First-principles data

Calculations on chlorine replacing oxygen neighboring magnesium replacing zirconium in monoclinic ZrO2 (charge -2, spin 1/2, on the O site with 3 Zr at a mean 2.09 Å, about C1 symmetry, nucleus: Zr with 7 O at 2.04 to 2.30 Å, 5.63 Å from the atom with the most spin) with HSE06 (remark: hardly checked against measurements for such a metal; the orbital term is left out, and may be large; the isotropic part lacks core polarization) yield a Zr-91 spin-dipolar hyperfine constant A_dip (A∥ = A_iso + 2A_dip) of 0.38 MHz.
Calculations on Ti on Hf's site next to Y on Hf's site in HfZrO4 (Pc) (polar orthorhombic phase, Hf and Zr in alternate (001) planes, charge 0, spin 1/2, about C1 symmetry, nucleus: Zr with 7 O at 2.03 to 2.25 Å, 3.18 Å from the atom with the most spin) with HSE06 (remark: hardly checked against measurements for such a metal; a lower, rearranged state exists; the isotropic part lacks core polarization) yield a Zr-91 spin-dipolar hyperfine constant A_dip (A∥ = A_iso + 2A_dip) of -0.31 MHz.